Calculated properties

Q: What does r2SCAN+rVV10 give for C9H12N2O in P21?
A: The EFG Vzz (O) is -13.9 ×10²¹ V/m², the η of the EFG at O is 0.49, the size of the O NMR quadrupolar coupling CQ is 8.58 MHz and the highest NQR transition frequency for O is 2.47 MHz.

Task: estimate the r2SCAN+rVV10 result for C14H15BrO4S in P-1.
Answer: EFG Vzz (S) -20.0 ×10²¹ V/m², η of the EFG at S 0.23, size of the S NMR quadrupolar coupling CQ 33.6 MHz, highest NQR transition frequency for S 16.9 MHz, EFG Vzz (Br) 73.2 ×10²¹ V/m² and η of the EFG at Br 0.07

Q: What does r2SCAN give for the rubidium potassium silver fluoride Rb3K2AgF6 in C2/m?
A: The EFG Vzz (K) is 1.72 ×10²¹ V/m², the η of the EFG at K is 0.01, the size of the K NMR quadrupolar coupling CQ is 2.51 MHz, the highest NQR transition frequency for K is 1.26 MHz, the EFG Vzz (Ag) is 1.76 ×10²¹ V/m² and the η of the EFG at Ag is 0.23.

Task: estimate the r2SCAN result for the thallium calcium cadmium fluoride Tl4CaCd3F12 in Im-3m.
Answer: EFG Vzz (Tl) 0.28 ×10²¹ V/m², η of the EFG at Tl 0.00, EFG Vzz (Ca) 0.00 ×10²¹ V/m², EFG Vzz (Cd) -0.95 ×10²¹ V/m² and η of the EFG at Cd 0.00

Task: estimate the r2SCAN result for intermetallic Ba3Pt8Cu in R3m.
Answer: EFG Vzz (Cu) -1.35 ×10²¹ V/m², η of the EFG at Cu 0.00, size of the Cu NMR quadrupolar coupling CQ 7.19 MHz and highest NQR transition frequency for Cu 3.59 MHz

Q: What does r2SCAN give for intermetallic TiNbMo6 in Amm2?
A: The EFG Vzz (Ti) is -0.51 ×10²¹ V/m², the η of the EFG at Ti is 0.38, the size of the Ti NMR quadrupolar coupling CQ is 3.02 MHz, the highest NQR transition frequency for Ti is 0.638 MHz, the EFG Vzz (Nb) is -0.68 ×10²¹ V/m² and the η of the EFG at Nb is 0.38.

Task: estimate the r2SCAN+rVV10 result for Mo2Te3Se in P-6m2.
Answer: EFG Vzz (Se) -11.4 ×10²¹ V/m² and η of the EFG at Se 0.00

Q: What does r2SCAN give for intermetallic CaYIrGa in Amm2?
A: The EFG Vzz (Ca) is -2.15 ×10²¹ V/m², the η of the EFG at Ca is 0.19, the size of the Ca NMR quadrupolar coupling CQ is 2.12 MHz, the highest NQR transition frequency for Ca is 0.453 MHz, the EFG Vzz (Y) is -6.39 ×10²¹ V/m² and the η of the EFG at Y is 0.72.

Q: What does r2SCAN give for SrIrPdGaSn in P4/nmm?
A: The EFG Vzz (Sn) is -5.87 ×10²¹ V/m² and the η of the EFG at Sn is 0.00.

Q: What does r2SCAN give for Sc4GaCSb in Cmcm?
A: The EFG Vzz (Ga) is -2.35 ×10²¹ V/m², the η of the EFG at Ga is 0.07, the size of the Ga NMR quadrupolar coupling CQ is 9.71 MHz, the highest NQR transition frequency for Ga is 4.86 MHz, the EFG Vzz (C) is 0.82 ×10²¹ V/m² and the η of the EFG at C is 0.12.

Q: What does r2SCAN give for Y6SeS5 in C2/m?
A: The EFG Vzz (Se) is -0.60 ×10²¹ V/m² and the η of the EFG at Se is 0.02.

Task: estimate the r2SCAN result for intermetallic Mg2GaSn2 in Cmc21.
Answer: EFG Vzz (Ga) -2.81 ×10²¹ V/m², η of the EFG at Ga 0.27, size of the Ga NMR quadrupolar coupling CQ 11.6 MHz and highest NQR transition frequency for Ga 5.87 MHz

Task: estimate the r2SCAN result for K3YV2O8 in P-3m1.
Answer: EFG Vzz (Y) -2.76 ×10²¹ V/m², η of the EFG at Y 0.00, EFG Vzz (V) -2.78 ×10²¹ V/m², η of the EFG at V 0.00, size of the V NMR quadrupolar coupling CQ 3.50 MHz and highest NQR transition frequency for V 0.750 MHz

Task: estimate the r2SCAN result for intermetallic Y2RuAl3 in P63/mmc.
Answer: EFG Vzz (Y) 6.69 ×10²¹ V/m², η of the EFG at Y 0.00, EFG Vzz (Ru) 1.20 ×10²¹ V/m², η of the EFG at Ru 0.00, size of the Ru NMR quadrupolar coupling CQ 13.3 MHz and highest NQR transition frequency for Ru 3.99 MHz

Q: What does r2SCAN give for BaAsF5 in Pbcm?
A: The EFG Vzz (Ba) is -2.93 ×10²¹ V/m², the η of the EFG at Ba is 0.30, the size of the Ba NMR quadrupolar coupling CQ is 16.7 MHz, the highest NQR transition frequency for Ba is 8.48 MHz, the EFG Vzz (As) is -18.9 ×10²¹ V/m² and the η of the EFG at As is 0.10.

Q: What does r2SCAN+U give for the strontium nickel rhodium oxide Sr4NiRh3O12 in Im-3m?
A: The EFG Vzz (Sr) is -1.20 ×10²¹ V/m², the η of the EFG at Sr is 0.00, the size of the Sr NMR quadrupolar coupling CQ is 8.87 MHz, the highest NQR transition frequency for Sr is 1.48 MHz, the EFG Vzz (Ni) is 0.00 ×10²¹ V/m² and the EFG Vzz (Rh) is 0.97 ×10²¹ V/m².

Task: estimate the r2SCAN result for LaCuAsF in P4/nmm.
Answer: EFG Vzz (F) 1.14 ×10²¹ V/m² and η of the EFG at F 0.00

Task: estimate the r2SCAN result for intermetallic NiCuZn in Imm2.
Answer: EFG Vzz (Ni) -1.65 ×10²¹ V/m², η of the EFG at Ni 0.53, size of the Ni NMR quadrupolar coupling CQ 6.48 MHz, highest NQR transition frequency for Ni 3.39 MHz, EFG Vzz (Cu) -0.32 ×10²¹ V/m² and η of the EFG at Cu 0.64

Task: estimate the r2SCAN result for intermetallic NiRh2 in Immm.
Answer: EFG Vzz (Ni) -1.30 ×10²¹ V/m², η of the EFG at Ni 0.94, size of the Ni NMR quadrupolar coupling CQ 5.10 MHz, highest NQR transition frequency for Ni 2.90 MHz, EFG Vzz (Rh) 0.56 ×10²¹ V/m² and η of the EFG at Rh 0.80

Task: estimate the r2SCAN result for intermetallic MgAg3Ga in P21/c.
Answer: EFG Vzz (Mg) 0.49 ×10²¹ V/m², η of the EFG at Mg 0.54, size of the Mg NMR quadrupolar coupling CQ 2.38 MHz, highest NQR transition frequency for Mg 0.680 MHz, EFG Vzz (Ga) -1.82 ×10²¹ V/m² and η of the EFG at Ga 0.93

Q: What does r2SCAN+rVV10 give for C5H11Cl2O3V in P-1?
A: The EFG Vzz (V) is 7.35 ×10²¹ V/m², the η of the EFG at V is 0.91, the size of the V NMR quadrupolar coupling CQ is 9.24 MHz and the highest NQR transition frequency for V is 1.80 MHz.

Q: What does r2SCAN give for SrYCuSe3 in Pnma?
A: The EFG Vzz (Sr) is -1.69 ×10²¹ V/m², the η of the EFG at Sr is 0.84, the size of the Sr NMR quadrupolar coupling CQ is 12.5 MHz, the highest NQR transition frequency for Sr is 1.96 MHz, the EFG Vzz (Y) is -0.89 ×10²¹ V/m² and the η of the EFG at Y is 0.85.

Q: What does r2SCAN give for the vanadium indium carbide V3InC in Cmcm?
A: The EFG Vzz (In) is 14.7 ×10²¹ V/m², the η of the EFG at In is 0.27, the size of the In NMR quadrupolar coupling CQ is 274 MHz, the highest NQR transition frequency for In is 45.3 MHz, the EFG Vzz (C) is 0.61 ×10²¹ V/m² and the η of the EFG at C is 0.21.

Q: What does r2SCAN+U+rVV10 give for Rb3Mo2Br9 in P63/mmc?
A: The EFG Vzz (Mo) is -0.132 ×10²¹ V/m², the η of the EFG at Mo is 0.26, the size of the Mo NMR quadrupolar coupling CQ is 0.070 MHz and the highest NQR transition frequency for Mo is 0.021 MHz.

Task: estimate the r2SCAN+rVV10 result for C16H20CaO12P2 in P-1.
Answer: EFG Vzz (Ca) -1.07 ×10²¹ V/m², η of the EFG at Ca 0.83, size of the Ca NMR quadrupolar coupling CQ 1.06 MHz, highest NQR transition frequency for Ca 0.210 MHz, EFG Vzz (P) 5.06 ×10²¹ V/m² and η of the EFG at P 0.39

Q: What does r2SCAN give for intermetallic Zr3Ir2PdAl3 in P-62m?
A: The EFG Vzz (Zr) is 6.87 ×10²¹ V/m², the η of the EFG at Zr is 0.27, the size of the Zr NMR quadrupolar coupling CQ is 29.3 MHz, the highest NQR transition frequency for Zr is 8.65 MHz, the EFG Vzz (Pd) is 7.88 ×10²¹ V/m² and the η of the EFG at Pd is 0.00.

Q: What does r2SCAN+rVV10 give for RbNdSe2 in R-3m?
A: The EFG Vzz (Rb) is -4.35 ×10²¹ V/m², the η of the EFG at Rb is 0.00, the size of the Rb NMR quadrupolar coupling CQ is 14.0 MHz, the highest NQR transition frequency for Rb is 7.02 MHz, the EFG Vzz (Se) is 0.118 ×10²¹ V/m² and the η of the EFG at Se is 0.00.

Q: What does r2SCAN+U give for ordered Ba0.5Ca0.5CoF4 in P-1?
A: The EFG Vzz (Ba) is 7.60 ×10²¹ V/m², the η of the EFG at Ba is 0.85, the size of the Ba NMR quadrupolar coupling CQ is 43.4 MHz, the highest NQR transition frequency for Ba is 24.1 MHz, the EFG Vzz (Ca) is 2.10 ×10²¹ V/m² and the η of the EFG at Ca is 0.85.

Q: What does r2SCAN give for intermetallic La2YMgCo in P4/mmm?
A: The EFG Vzz (La) is 17.0 ×10²¹ V/m², the η of the EFG at La is 0.75, the size of the La NMR quadrupolar coupling CQ is 84.9 MHz, the highest NQR transition frequency for La is 17.1 MHz, the EFG Vzz (Y) is -13.1 ×10²¹ V/m² and the η of the EFG at Y is 0.00.

Q: What does r2SCAN+rVV10 give for C5H5NS in P21/c?
A: The EFG Vzz (N) is 2.80 ×10²¹ V/m², the η of the EFG at N is 0.88, the size of the N NMR quadrupolar coupling CQ is 1.38 MHz, the highest NQR transition frequency for N is 1.34 MHz, the EFG Vzz (S) is 18.7 ×10²¹ V/m² and the η of the EFG at S is 0.73.

Task: estimate the r2SCAN result for VO(AsO4) in P21/c.
Answer: EFG Vzz (V) 1.37 ×10²¹ V/m², η of the EFG at V 0.09, size of the V NMR quadrupolar coupling CQ 1.72 MHz, highest NQR transition frequency for V 0.368 MHz, EFG Vzz (As) -3.13 ×10²¹ V/m² and η of the EFG at As 0.99

Q: What does r2SCAN+U give for the calcium lanthanum iron oxide Ca3LaFe4O12 in Pm?
A: The EFG Vzz (La) is -7.17 ×10²¹ V/m², the η of the EFG at La is 0.83, the size of the La NMR quadrupolar coupling CQ is 35.7 MHz and the highest NQR transition frequency for La is 7.08 MHz.